Calculated properties

compound & case & method & remark & top of the ALD temperature window over a 50 to 400 °C sweep [°C] \\
\hline
thermal ALD of Rh on Rh(111) from RhCp(CO)2, then CH3CH2I, then H2 & doses: 10 Pa for 2 s then 100 Pa for 10 s then 100 Pa for 10 s, with 5 s purges & a mean-field microkinetic model on optB88-vdW//rev-vdW-DF2 (worse than guessing on published processes) & this model missed its lab check; the model has no sink for the precursor's carbon, so any that stays limits growth; no sign that the precursor is stable & 400 \\
Ru(CH2CHCHCH2)(PhEt)/purge/H2O/purge sequence for thermal Ru ALD on Ru(10-15) & doses: 10 Pa for 2 s then 100 Pa for 10 s, with 5 s purges, PhEt: ethylbenzene & a mean-field microkinetic model on optB88-vdW//rev-vdW-DF2 (worse than guessing on published processes) & this model missed its lab check; every site acts as a step edge in the model; the precursor already loosens a ligand as it lands; the model has no sink for the precursor's carbon, so any that stays limits growth; no sign that the precursor is stable & 400 \\
thermal ALD of Ir on Ir(111) from IrCl(CO)3, then O2, then CH3OH & doses: 10 Pa for 2 s then 100 Pa for 10 s then 100 Pa for 10 s, with 5 s purges & a mean-field microkinetic model on rev-vdW-DF2 (worse than guessing on published processes) & this model missed its lab check; the model has no sink for the precursor's carbon, so any that stays limits growth; no sign that the precursor is stable; the film may be impure; by-products leave only because the model's crowding weakens their binding; near this end, may be a numerical spike; near this end, a gap in growth may be false, as a full layer can jam in the model & 225 \\